Within vdW-DF2, AlMe2(OiPr) adsorbed on TiN(111), with a full layer of O in the places of the next N (molecularly adsorbed at 1.08 per nm²) (remark: not checked against measurements; an idealized termination; counts from the monomer, though the vapour can be largely dimers; a bond of the surface opens) is found to have an adsorption energy (negative if bound) of -2.35 eV.
Within ωB97M-V without VV10//ωB97X-D3(BJ), gaseous InF (name: indium monofluoride) (remark: not checked against measurements) is found to have a mean static electronic polarizability of 6.19 Å³.
The reaction Ru(tmm)(CO)3 → Ru(tmm)(CO)2* + CO* (Ru(tmm)(CO)3 = tricarbonyl(trimethylenemethane)ruthenium) at a full inhibitor layer of 3-hexyne (bound by hexyne → C6H9* + ½ H2; 3.3 per nm²) on Mo (110), bare (1.54 nm² supercell, gas pressure 10 Pa) was studied in transition-state theory on rev-vdW-DF2//r2SCAN+rVV10 (remark: not checked against measurements; from a constrained structure, not a true saddle; with estimated vibrations), where its Arrhenius activation energy of the reaction from the adsorbed state (250 °C) equals 1.82 eV, its log10 of the rate constant of the reaction from the adsorbed state in s⁻¹ (250 °C) equals -6.7, its log10 of the reverse rate constant in s⁻¹ (250 °C) equals -5.6 and its log10 of the reaction probability per collision (250 °C) equals -21.3.
Within B2GP-PLYP-D3(BJ)//ωB97X-D3(BJ), gaseous RhCl3 (name: rhodium trichloride) (remark: a ground state's spin is unsure) is found to have an electronic energy of the triplet relative to the singlet of 0.16 eV and an electronic energy of the quintet relative to the singlet of 0.40 eV.
the reaction C2H2* → 2 CH* on Si-terminated NbSi2(10-12) was studied in r2SCAN+rVV10//rev-vdW-DF2 (remark: the same calculation in rev-vdW-DF2 missed its lab check), where its activation barrier from the adsorbed reactant equals 0.94 eV and its energy of the transition state relative to the gas-phase reactant equals -2.01 eV.
The etch step (*NH)3SiF + H2O(g) → (*NH)2SiF(OH) + *NH2 (H2O breaking the Si-N back bond; NH in place of three of the site's O neighbours) on SiO$_{2}$(101) (α-cristobalite) with a surface hydroxyl density of 4.9 nm⁻² in the form of single silanols (in-plane supercell area: 1.63 nm2) was studied in HSE06-D3(BJ)//r2SCAN+rVV10 (remark: not checked against measurements), where its adsorption energy before reaction (negative if bound) equals -0.70 eV, its reaction energy (from the separated reactants to the product) equals 0.02 eV and its reaction energy (from the separated reactants to the product, at the best site found) equals -0.46 eV.
Within r2SCAN meta-GGA, the fluorine-decorated oxygen vacancy close to the a-Al$_{2}$O$_{3}$/bixbyite-In$_{2}$O$_{3}$(001) interface (0.0 Å from interface 1, on the bixbyite In$_{2}$O$_{3}$ side) (remark: one site in one model; not checked against measurements) is found to have a binding energy (positive if bound) relative to a free F atom (charge +1 before and after) of 7.00 eV, a binding energy (positive if bound) relative to a free F atom (Fermi level at the VBM of bixbyite In2O3) of 5.24 eV, a binding energy (positive if bound) relative to a free F atom (Fermi level at mid-gap of bixbyite In2O3) of 6.07 eV and a binding energy (positive if bound) relative to a free F atom (Fermi level at the CBM of bixbyite In2O3) of 6.53 eV.
Within r2SCAN+rVV10, tetragonal Hf$_{0.5}$Zr$_{0.5}$O$_{2}$:La,Ta (P42/nmc, 6.25% La and 6.25% Ta relative to all cations) (epitaxial constraint: polar phase (001), biaxial strain 0%, orientation of lowest energy for this phase, 1 SQS, Hf$_{14}$Zr$_{14}$La$_{2}$Ta$_{2}$O$_{64}$) (remark: not checked against measurements; the tetragonal cell is distorted, and is tetragonal only on average) is found to have a theoretical band gap (counting any defect levels) of 4.27 eV.
vacancy-compensated Sc-doped Pca2₁ ZrO$_{2}$, Sc on 6.25% of cation sites and vacancies on 1.56% of O sites ((111) film, +1% epitaxial strain, one Zr$_{30}$Sc$_{2}$O$_{63}$ SQS supercell) was studied in DFT (PBEsol) (remark: not checked against measurements), where its mean static permittivity (at fixed strain) equals 27.6, its static permittivity normal to the film (at fixed strain) equals 26.7, its mean optical permittivity equals 5.45, its static permittivity along the long axis a (at fixed strain) equals 23.0, its static permittivity along b (at fixed strain) equals 29.5 and its static permittivity along the polar axis c (at fixed strain) equals 30.4.
Within RPBE//rev-vdW-DF2, an adlayer of dmap on Ni/Si-terminated NiSi(111) (1.16 nm² cell, dmap: 1-dimethylamino-2-propoxide) (remark: not checked against measurements) is found to have a mean formation energy per adsorbate (0.9 per nm², against CH4(g), H2O(g), NH3(g) and H2(g)) of 4.93 eV, a mean formation energy per adsorbate (1.7 per nm², against CH4(g), H2O(g), NH3(g) and H2(g)) of 5.10 eV, a mean formation energy per adsorbate (2.6 per nm², against CH4(g), H2O(g), NH3(g) and H2(g)) of 5.36 eV, a mean formation energy per adsorbate (3.5 per nm², against CH4(g), H2O(g), NH3(g) and H2(g)) of 5.60 eV and a mean formation energy per adsorbate (4.3 per nm², against CH4(g), H2O(g), NH3(g) and H2(g)) of 6.16 eV.
acetic acid adsorbed on Si0.5Ge0.5(100)-(2×1), with one H on each dimer atom (molecularly adsorbed at 0.82 per nm²) was studied in r2SCAN+rVV10 (remark: one random arrangement of the alloy; at best metastable, as a reacted form is lower in r2SCAN+rVV10), where its net Bader charge on the adsorbate equals -0.03 e and its vacuum level shift on adsorption equals -0.40 eV.
Within DFT-LDA, aluminum and tantalum co-doped o-HfO$_{2}$ (Pbcn), dopant contents 3.12% Al and 3.12% Ta of cation sites (0 GPa, Hf$_{30}$AlTaO$_{64}$ quasirandom supercell, single configuration) (remark: not checked against measurements) is found to have a shortest edge of the pseudocubic cell of 4.865 Å, a middle edge of the pseudocubic cell of 5.126 Å and a longest edge of the pseudocubic cell of 5.623 Å.
Within r2SCAN+rVV10, a polar o-phase (Pca21) HfO$_{2}$ (010) film with 6 layers of metal ions and vacuum on both sides (polar along c, each face carrying 1 H$_{2}$O per 26 Å² surface cell) (remark: not checked against measurements) is found to have a polar displacement in the film's middle as a share of the bulk's (along the bulk's direction) of 108 %, a polar displacement of the cations relative to the anions in the film's middle (in-plane magnitude) of 0.309 Å and a polar displacement of the cations relative to the anions in the film's middle (out-of-plane magnitude) of 0.000 Å.
Within r2SCAN meta-GGA, Cl at the fcc Cu Σ9 (221)[1$\bar{1}$0] symmetric tilt GB (1 solute atom per 0.77 nm²) (remark: not checked against measurements) is found to have a free-surface segregation energy from a substitutional site in bulk Cu (negative if bound) (solute left where the cleavage finds it) of -3.66 eV.
Within ωB97M-V//ωB97X-D3(BJ), the gas-phase electron-impact dissociative ionization e + TaCl$_{4}$I → TaCl$_{3}$I⁺ + Cl + 2e (remark: not checked against measurements) is found to have a thermochemical threshold energy at 0 K of 10.61 eV.
F_O in a-InGaZnO$_{4}$ (cooling rate 3 K/ps) (O site with Zn–O = 1.99 Å and In–O = 2.03, 2.05 Å before defect formation, E$_{F}$ = E$_{CBM}$, chemical potentials from ½F$_{2}$ and ½O$_{2}$) was studied in DD-PBE0 (remark: a learned potential made the glass; not checked against measurements; one site in one model; the ion has left its site, so it's more like an interstitial near a neutral vacancy), where its formation energy (charge -1) equals -0.12 eV.
Within rev-vdW-DF2, SiH$_{2}$F$_{2}$ surface species on a CoSi$_{2}$(111) slab with silicon termination is found to have a F-Si bond length within the adsorbate of 1.60 Å and a Si-H bond length within the adsorbate of 1.48 Å.
A Si atom (in C3H9Si; bonded to 3 C, and to O of the surface) of reacted SiHMe3 (split into C3H9Si (on O) and H (on Zr)) on clean monoclinic ZrO$_{2}$($\bar{1}$11) slab (surface coverage 0.75 nm⁻²) was studied in r2SCAN+rVV10 (remark: other products may be lower), where its shortest bond length Si-C equals 1.86 Å, its longest bond length Si-C equals 1.87 Å, its bond length Si-O (to the surface) equals 1.66 Å and its height above the adsorbate-free surface's top heavy atom equals 1.7 Å.
dissociative ionization of gaseous Mo(CO)5(PH3) by electron impact to give Mo(CO)5 + PH3⁺ + 2 e⁻ was studied in r2SCAN-D4//ωB97X-D3(BJ) (remark: not checked against measurements), where its thermochemical threshold energy at 0 K equals 11.06 eV.
Within LAK on r2SCAN geometries, an In atom (neighbours O at 2.06, 2.06, 2.12, 2.19 and 2.34 Å; nearest metal Ga at 2.93 Å; 2.27 Å from the defect) at an O vacancy (charge +1; the missing O was bonded to 2 In, 1 Ga and 1 Zn; nearest metals Ga at 1.8 Å, In at 2.3 Å, In at 2.4 Å, Zn at 2.5 Å and Ga at 3.2 Å) in amorphous 2:1:3 indium-gallium-zinc oxide (remark: a learned potential made the glass; it may ionize in a larger cell; this form is never the stable one in HSE06) is found to have a net s spin on the atom (in its PAW sphere) of 0.010 electrons, a net p spin on the atom (in its PAW sphere) of 0.008 electrons and a net d spin on the atom (in its PAW sphere) of 0.006 electrons.
The reaction Mo(CO)6 → MoC6O6(NH2)* (in which the surface's Si-N bond parts, with what it took from the surface in brackets) at a full inhibitor layer of butanoic acid (bound by nPrCOOH + NH2* → C4H7O2* + NH3; 4.3 per nm²), less one molecule per cell, on amorphous Si3N4 with 4.3 NH2 and 4.3 NH per nm² (1.16 nm² cell, gas at 10 Pa) was studied in transition-state theory on optB88-vdW//r2SCAN+rVV10 (remark: not checked against measurements; its edge-sharing tetrahedra may be unusually reactive; one patch of a glass that a learned potential made; the slab has a lower form; with estimated vibrations), where its log10 of the net rate per site in s⁻¹, ignoring competing reactions (150 °C) equals -13.6, its log10 of the net rate per site in s⁻¹, ignoring competing reactions (250 °C) equals -11.1 and its log10 of the net rate per site in s⁻¹, ignoring competing reactions (350 °C) equals -10.2.
A surface Al atom (bonded to 9 Al, and to O of the adsorbate; 0.2 Å above the adsorbate-free surface's top heavy atom; one of 3 alike) beside intact adsorbed O3 on bare (111)-oriented aluminum surface (surface coverage 0.91 nm⁻²) was studied in r2SCAN ΔSCF on r2SCAN+rVV10 geometries (remark: its lab check passed, but had no case like this; at best metastable, as a reacted form is lower), where its core-level Al 2p3/2 binding energy (from the Fermi level, calibrated to one measured line) equals 72.82 eV, its core-level Al 2p3/2 binding-energy shift (relative to the substrate's own line) equals 0.17 eV, its initial-state part of the Al 2p3/2 shift (relative to the substrate's own line) equals 0.04 eV and its final-state (screening) part of the Al 2p3/2 shift (relative to the substrate's own line) equals 0.13 eV.
Within DFT (PBEsol), wurtzite AlN with Sc on 16.7% of the cation sites ((0001) film at 0% biaxial strain, one quasi-random Al40Sc8N48 cell, uniform polarization reversal through the layered hexagonal structure) (remark: the same calculation in r2SCAN+rVV10 missed its lab check; real films switch at far lower fields) is found to have an intrinsic coercive field from the path's steepest slope (forward) of 27.2 MV/cm and an intrinsic coercive field from the path's steepest slope (backward) of 27.3 MV/cm.
GaN (space group P6_3mc) doped with 9.2×10²⁰ cm⁻³ of Cd replacing 2.08% of the Ga atoms (periodic dopants in the neutral charge state, lattice vectors of the r2SCAN-relaxed undoped host, spin-orbit effects omitted) was studied in LAK on r2SCAN geometries (remark: not checked against measurements; the mass is rough, as the band is strongly mixed), where its band velocity relative to the undoped band's (corrected for the array's band folding, at the Fermi surface) equals 0.76.
Within scalar-relativistic r2SCAN, an isolated Se⁰–Sr⁰ atom pair (spin-polarized (unrestricted), lowest state found) is found to have an expectation value of S² (0.3 Å apart) of 0.00, an expectation value of S² (0.35 Å apart) of 0.00, an expectation value of S² (0.4 Å apart) of 0.50, an expectation value of S² (0.45 Å apart) of 0.00, an expectation value of S² (0.5 Å apart) of 0.00 and an expectation value of S² (0.6 Å apart) of 2.00.
Within a mean-field microkinetic model on optB88-vdW//rev-vdW-DF2 (worse than guessing on published processes), thermal ALD of NiAl on Al/Ni-terminated NiAl(110) from Ni(acac)2, then AlH(CH3)2 (doses: 10 Pa for 2 s then 100 Pa for 10 s, with 5 s purges, acac: acetylacetonate) (remark: this model missed its lab check; the model has no sink for the precursor's carbon, so any that stays limits growth; saturation is unsure, as dense layers rebuild the surface; no growth of NiAl, with solid Al2O3 favoured; that may be false, as this functional puts deposition too far uphill) is found to have a net Al growth per cycle (100 °C) of 0.00 atoms/nm² and a net Ni growth per cycle (100 °C) of 0.00 atoms/nm².
An O–O defect pair (O$_{\mathrm{i}}$–O$_{\mathrm{i}}$) in α-aluminum(III) oxide (charge +1, spin 1/2, about C1 symmetry, nucleus: O with 1 O at 1.33 Å and 2 Al at 1.82 to 2.16 Å, 1.33 Å from the atom with the most spin) was studied in r2SCAN on HSE06 geometries (remark: in a test radical the isotropic part was over 25% off the all-electron value), where its isotropic ¹⁷O hyperfine coupling a equals -32.8 MHz and its axial ¹⁷O hyperfine coupling b (A∥ = a + 2b) equals -47.0 MHz.
Cl_Ni substitutional defect at the coincidence-site interface of NiAl(110) and Ta-terminated WC-structured TaN(0001) (interfacial solute density of one atom per 1.51 nm², 13:20 surface cells in coincidence at 16.1°, TaN side strained by 1.5% and -0.6%) was studied in RPBE (remark: the same calculation in r2SCAN missed its lab check; an idealized interface, with no sites tried inside the TaN; the conductor would break within itself first), where its Rice-Wang change in the work of separation per solute atom (negative if embrittling) (solute on the NiAl fracture surface) equals -3.13 eV.
Within HSE06 on r2SCAN+rVV10 geometries, zinc blende AlN with Lu on 4.17% of the cation sites (stress-free, one quasi-random Al46Lu2N48 cell) (remark: not checked against measurements) is found to have a highest filled level relative to the wurtzite phase's (aligned at the anions) of -0.10 eV and a lowest empty level relative to the wurtzite phase's (aligned at the anions) of -1.09 eV.
Cr diffusion by exchange with a vacancy in copper dialuminide (space group I4/mcm) (replacing aluminum, with an aluminum-site vacancy as its partner) was studied in optB86b-vdW on r2SCAN geometries (remark: the same calculation in r2SCAN missed its lab check; an upper bound), where its activation energy of diffusion at a fixed vacancy concentration equals 0.58 eV.
An O atom (bonded to 3 In and 1 Zn; to 2 In and 1 Zn without the defect; 3.54 Å from the defect) at an O vacancy (charge +2; the missing O was bonded to 4 In; nearest metals In at 2.1 Å, In at 2.4 Å, In at 2.5 Å, In at 2.6 Å and Zn at 3.7 Å) in amorphous 5:1:3 indium-gallium-zinc oxide was studied in HSE06 on r2SCAN geometries (remark: such values missed their lab check; a learned potential made the glass), where its quadrupole coupling C_Q of ¹⁷O equals 2.76 MHz.
Within HSE06 hybrid DFT, O-deficient site (V_O) with added H close to the a-Al$_{2}$O$_{3}$/a-In$_{3}$GaZn$_{2}$O$_{8}$ interface (1.3 angstroms inside the Al$_{2}$O$_{3}$ (amorphous) from interface 1) (remark: one site in one model) is found to have a net spin moment (charge state +1) of 0.00 μB, a length of the H atom's shortest bond, to Al (charge state +1) of 1.587 Å and an intrinsic atomic orbital (IAO) charge of the H atom (charge state +1) of -0.26 e.